DFT results

tantalum tungsten arsenide Ta3WAs4 [#5] by PBEsol -> calculated band gap 0.00 eV
lutetium indium gallium nitride Lu4InGaN6 [#10] by rev-vdW-DF2 -> calculated band gap 0.92 eV